Computed values

Pd6Ge2As (P-62m), (10-10) surface, 17.8 Å film; r2SCAN meta-GGA; average distance from each atom to its closest neighbor 2.513 Å; slab thickness d between the centres of the outermost atoms 15.87 Å; shortest interatomic distance 2.446 Å
trigonal Zr$_3$Mn$_8$Ga (P3m1, No. 156), neutral Mn-site vacancy (VMn) (next to 6 Mn), 36-atom supercell, elemental reference states; HSE06 hybrid DFT (remark: doubtful: it includes the strain energy of another functional's geometry); defect formation enthalpy ΔH$_f$ -7.04 eV
monoclinic K$_2$Na$_2$CuPdS$_4$ (Cm, No. 8); HSE06 hybrid DFT; calculated band gap 0.00 eV
rhombohedral Mg$_2$Ta$_2$Ir$_3$ (R-3m, No. 166), neutral Ir-site vacancy (VIr) (14-fold site), 28 atoms per supercell; r2SCAN meta-GGA; density of electronic states g(E) within roughly 0.4 eV on either side of the Fermi level 0.425 states/eV per atom
monoclinic Cd$_2$HgC$_3$N$_6$ (C2/m, No. 12); PBEsol+D3(BJ) (remark: doubtful: it includes the strain energy of another functional's geometry); alloy formation enthalpy from the R-3m parent compounds CdCN$_2$ and HgCN$_2$ -0.122 meV/atom
trigonal Ga$_3$NPSb (P3m1, No. 156); PET-MAD-S 1.6 (machine-learned potential); ΔH$_f$ -0.08 eV per atom
hexagonal Fe$_3$As (10-10) (P6$_3$/mmc, No. 194), film thickness 13.0 Å; mBEEF; calculated band gap 0.00 eV
rhombohedral BaIrGa$_2$ (11-20) (R-3m, No. 166), film thickness 12.8 Å; PET-MAD-S 1.6 (machine-learned potential); surface energy σ 1.05 J/m2
Au5Zn2 (C2/c), (100) surface, 12.7 Å film; HSE06 hybrid DFT; workfunction 4.62 eV
trigonal BaYPt$_2$P$_2$ (P-3m1, No. 164); HISS+SOC; density of electronic states g(E) within roughly 0.4 eV on either side of the Fermi level 0.196 states/eV per atom
TiMnPtAl (F-43m), (110) surface, 8.5 Å film; PBEsol+DMFT; maximum long-time d-shell magnetic moment in the paramagnetic phase 3.657 μ_B; max. d-shell μ$_{inst}$ 3.761 μ_B
triclinic NbV$_2$Ga$_3$F$_{18}$ (P-1, No. 2); GGA-PBEsol (remark: doubtful); CBM effective mass 4.92 m₀
rhombohedral SrPdZnGa (R3m, No. 160), Hf-for-Sr substitution (HfSr), 1 out of 8; GGA-PBEsol; density of electronic states g(E) within roughly 0.4 eV on either side of the Fermi level 0.476 states/eV per atom
triclinic Pb$_6$SnPTe$_6$ (P1, No. 1), short dopant–dopant distance; rev-vdW-DF2 (remark: doubtful: it includes the strain energy of another functional's geometry); pair association energy (negative favors association) 0.297 eV
triclinic Ca$_9$In$_4$N (P-1, No. 2), neutral Ca-site vacancy (VCa) (11-fold site), 28-atom supercell, elemental reference states; r2SCAN meta-GGA; defect formation enthalpy ΔH$_f$ 1.84 eV
orthorhombic Sr$_3$InAlSi$_2$ (100) (Imm2, No. 44), film thickness 8.5 Å; HSE12 (remark: doubtful: it includes the strain energy of another functional's geometry); surface energy σ 0.91 J/m2
monoclinic HfSTe (Pm, No. 6), free-standing 2D crystal, 1-layer; MVS (remark: doubtful: the cells may differ in a second way, such as a distortion that only some of them made, so their differences needn't come from the stated change); calculated smallest direct gap 0.876 eV
monoclinic Ca$_4$MgSn$_3$ (C2/c, No. 15), neutral interstitial N atom ($\mathrm{N_{i}}$), 32 atoms per supercell; GGA-PBEsol; density of electronic states g(E) within roughly 0.4 eV on either side of the Fermi level 0.567 states/eV per atom
tetragonal TaCo$_2$Ni (100) (I-4m2, No. 119), film thickness 5.4 Å; GGA-PBEsol; net magnetization 0.46 μB per atom
MgCdHg2Se4 (P4mm); HSE06 hybrid DFT; density of electronic states g(E) within roughly 0.4 eV on either side of the Fermi level 0.232 states/eV per atom
orthorhombic CaV$_2$O$_5$ (Pmmn, No. 59), In-for-vanadium substitution ($\mathrm{In_{V}}$), 1 out of 8; r2SCAN meta-GGA (remark: not the ground state); a-axis length 3.595 Å; b 11.36 Å; unit-cell edge length c 4.979 Å; ⟨d$_{NN}$⟩ at the dopant site 1.961 Å; relative change in mean atomic volume 1.689 %
tetragonal ordered Hg$_{0.8}$Zn$_{0.2}$Se$_{0.2}$Te$_{0.8}$ (I-4, No. 82), Cd-for-Hg substitution (CdHg), 1 out of 12; DFT-LDA (remark: doubtful: it includes the strain energy of another functional's geometry); substitution energy -0.49 eV
monoclinic ordered W$_{0.5}$Mo$_{0.5}$S$_{0.5}$Te$_{1.5}$ (Cm, No. 8), I-for-Te substitution (ITe) (site 1 of 3), 1 out of 12; GAM (remark: doubtful: it includes the strain energy of another functional's geometry); substitution energy 0.96 eV
Cd2SnBr6 (C2/m), sheet, 2 layers; HSE06+D3; average distance from each atom to its closest neighbor 2.814 Å; z$_{max}$ − z$_{min}$ of the atomic positions 9.853 Å; mean interlayer distance 6.533 Å
tetragonal TaNi$_2$Al$_5$ (I4/mmm, No. 139), Zr-for-Ta substitution (ZrTa), 1 out of 5; r2SCAN meta-GGA; a-axis length 3.950 Å; unit-cell edge length c 14.22 Å; average of the 12 shortest interatomic distances from the doping site 2.864 Å; relative change in mean atomic volume 0.973 %
rhombohedral Ag$_6$TeO$_8$ (R-3, No. 148), neutral Ag self-interstitial ($\mathrm{Ag_{i}}$), 30-atom supercell, elemental reference states; mBEEF (remark: doubtful: it includes the strain energy of another functional's geometry); defect formation enthalpy ΔH$_f$ 1.42 eV
chalcopyrite ZnSnP$_2$ (I-42d, No. 122); revTPSS; calculated width of the largest electronic gap close to E$_F$ 0.985 eV; calculated energy separation between the highest filled and lowest empty states 0.985 eV; vs lab value: band gap = 1.62 eV
Ti2Cr2CN3 (R-3m), neutral C-on-N antisite (next to 6 Ti), 32-atom cell; r2SCAN meta-GGA; mean radial displacement of the defect's first coordination shell (positive outward) -0.009 Å; maximum host-atom displacement 0.029 Å
rhombohedral Ca$_2$Rh$_3$Ni (R-3m, No. 166), Mn-for-Ni substitution (MnNi), 1 out of 4; MACE-MPA-0 (machine-learned potential); substitution energy 0.12 eV
rhombohedral In$_3$Se$_2$ (R-3m, No. 166); r2SCAN meta-GGA; a-axis length 4.105 Å; unit-cell edge length c 27.73 Å
hexagonal MoTe$_2$ (P-6m2, No. 187), free-standing 2D crystal, 2-layer-thick film; DFT-LDA; VBM depth below vacuum 5.11 eV; vs lab value: MoTe2 (P63/mmc): ionisation energy = 4.9 eV ((0001) face, photoemission)
SrWGaO5 (C2/c), Ta substituting for W, 1 in 4; r2SCAN+D3(BJ); density of electronic states g(E) within roughly 0.4 eV on either side of the Fermi level 0.262 states/eV per atom